hexagonal La2O3 (P-3m1), Ni on La's site, charge -2, spin 1/2, about C1 symmetry; PBEsol on HSE06 geometries; integrated spin density summed over all La sites -0.01 electrons; integrated spin density summed over all Ni sites 0.86 electrons; integrated spin density summed over all O sites 0.15 electrons